Simulation summary

Al2Mo3O12 [Pbcn, No. 60] by r2SCAN meta-GGA -> average net Bader charge per Al atom 2.62 e, average net Bader charge per Mo atom 2.80 e, average net Bader charge per O atom -1.14 e
YScZn4 [F-43m, No. 216] by r2SCAN meta-GGA -> average net Bader charge per Y atom 1.48 e, average net Bader charge per Sc atom 1.40 e, average net Bader charge per Zn atom -0.72 e
NaLaHgF6 [P3] by r2SCAN meta-GGA -> average net Bader charge per Na atom 0.91 e, average net Bader charge per La atom 2.37 e, average net Bader charge per Hg atom 1.38 e, average net Bader charge per F atom -0.78 e
Ti6Sn2ON [C2/m, No. 12] by r2SCAN meta-GGA -> average net Bader charge per Ti atom 1.12 e, average net Bader charge per Sn atom -1.66 e, average net Bader charge per O atom -1.50 e, average net Bader charge per N atom -1.94 e